Simulation summary

Sr2CuO3 [Immm], (010) surface, 5.9 Å film
functional: DFT-PBEsol
average distance from each atom to its closest neighbor: 2.098 Å
film thickness (nucleus to nucleus): 3.948 Å
minimum interatomic distance: 1.886 Å

monoclinic CdBiO₂Br [No. 11], (010)-oriented surface, 4.2 Å thick film
functional: DFT-PBEsol
average distance from each atom to its closest neighbor: 2.205 Å
film thickness (nucleus to nucleus): 2.954 Å
minimum interatomic distance: 2.070 Å